Calculated properties

crystal	symmetry	case	functional	remark	result
demicheleite-(Br) (bismuth sulfobromide)	-	biaxially strained by +3.6% in the (010) plane	LDA	doubtful	hole mass (harmonic mean over directions) 1.409 m_e
Zr5S4	I4/m	at 5 GPa	r2SCAN	-	volume 19.6 Å³/atom
YCr2Ga2	I4/mmm	-	r2SCAN	-	density of states within about 0.2 eV of the Fermi level 0.586 states/eV per atom; largest spin moment on one atom 3.557 μB
TiCuB	P-3m1	-	r2SCAN	-	volume 11.6 Å³/atom
calcium tungstate	I41/a	+2.25% shear deformation between [110] and [001]	HSE06	-	computed smallest direct gap 5.590 eV; median energy of the optical transitions 10.07 eV
Bi3O4At	P4/mmm	-	PET-MAD-S 1.6 (machine-learned potential)	-	shear modulus (Hill average) 37.85 GPa; Young's modulus (Hill average) 95.62 GPa; elastic constant C11 148.8 GPa; elastic constant C12 62.77 GPa; elastic constant C13 31.16 GPa; elastic constant C33 89.30 GPa
SnPtS4	P3m1	-	rev-vdW-DF2	-	lowest optical phonon at the zone centre (negative if imaginary) 30.40 cm⁻¹
CaFe2B2	I4/mmm	-	HSE06	doubtful: it includes the strain energy of another functional's geometry	formation energy 0.12 eV/atom
CrZrN2	C2/m	spiral order, spins rotating in 120° steps	BLYP	-	density of states within about 0.4 eV of the Fermi level 0.504 states/eV per atom; largest spin moment on one atom 2.448 μB; energy relative to the parallel start 122.0 meV per Cr atom
Sn4Se3Te	Cmmm	biaxially strained by +1.2% in the (010) plane	r2SCAN	-	volume 29.1 Å³/atom
Hf3FeCu	Fmmm	-	LDA	-	density of states within about 0.2 eV of the Fermi level 0.894 states/eV per atom
alpha-oxygen	-	-	HSE06+D3(BJ)	-	mean electron effective mass 2.00 m_e
HfZr2CrC4	C2/m	constrained to the HfTi2CrC4 lattice	PBEsol+DMFT	-	largest lasting moment of a d shell in the paramagnet 0.816 μB; largest instantaneous moment of a d shell 2.021 μB; mass enhancement of the quasiparticles 1.594
In5Te6	C2/m	biaxially strained by -4.5% in the (010) plane	HSE06	-	volume 29.4 Å³/atom
Ga6AlN2As5	Cm	-	HSE06	-	volume 18.9 Å³/atom
Sc2In3YSb6	P3m1	-	PBEsol	-	density of states within about 0.4 eV of the Fermi level 0.488 states/eV per atom
Cu2Al5	R-3m	-	r2SCAN	-	density of states within about 0.2 eV of the Fermi level 0.318 states/eV per atom
C5H3BrN2Se2	P1	at 4 GPa	optB88-vdW	-	volume 12.6 Å³/atom
AgZn5	Cmmm	biaxially strained by -2.4% in the (001) plane	PET-OMat-S (machine-learned potential)	-	volume 15.2 Å³/atom
Mo4CoNi3Si4	Pm	-	MACE-MPA-0 (machine-learned potential)	-	formation energy -0.52 eV/atom
TiMo3Se6Te2	Imm2	biaxially strained by +1.5% in the (010) plane	r²SCAN+D3(BJ)	-	density of states within about 0.4 eV of the Fermi level 0.403 states/eV per atom; energy relative to the unstrained cell 4.959 meV/atom; mean in-plane stress, positive in tension 2.539 GPa
Al3PAsSb	P3m1	-	PBEsol	-	mean electron effective mass 0.33 m_e
LiAgGaBO4	I-4	-	SevenNet-l3i5 (machine-learned potential)	-	bulk modulus 115 GPa
In4AlN2As3	Cm	-	PBEsol	-	volume 21.5 Å³/atom
In2BiS	P4/mmm	-	PET-OMat-S (machine-learned potential)	-	shear modulus (Hill average) 20.31 GPa; Young's modulus (Hill average) 53.61 GPa; elastic constant C11 75.82 GPa; elastic constant C12 57.11 GPa; elastic constant C13 17.16 GPa; elastic constant C33 112.2 GPa
Na2SnH5F	I4mm	-	SevenNet-0 (machine-learned potential)	doubtful: it relaxed to a cell whose proportions differ from the given one's by over 8%	elastic constant C44 5.88 GPa; Poisson's ratio (Hill average) 0.324; longitudinal speed of sound in a polycrystal 3.744 km/s; transverse speed of sound in a polycrystal 1.911 km/s; elastic Debye temperature 267.1 K
HfNbGaC	P-6m2	-	TM	-	volume 15.0 Å³/atom
Co12Ag3Pd	P-6m2	-	EAM (force field)	without LO-TO splitting	highest zone-center phonon frequency 297 cm-1
C6H22Br4N2Sn	P-1	-	r²SCAN+D3(BJ)	-	volume 11.4 Å³/atom
CoNi4Ru2Ge4	P3m1	-	HSE06	-	density of states within about 0.4 eV of the Fermi level 0.477 states/eV per atom
HgZnO2	R-3m	biaxially strained by -0.8% in the (10-10) plane	HSE06	doubtful: a label or description may not fit the structure that was computed	mean electron effective mass 0.38 m_e
NbCo4Pt	F-43m	-	PBEsol	-	density of states within about 0.2 eV of the Fermi level 1.704 states/eV per atom; spin polarisation near the Fermi level -64.58 %; shear modulus (Hill average) 103.4 GPa; Young's modulus (Hill average) 269.9 GPa; elastic constant C11 368.6 GPa; elastic constant C12 161.5 GPa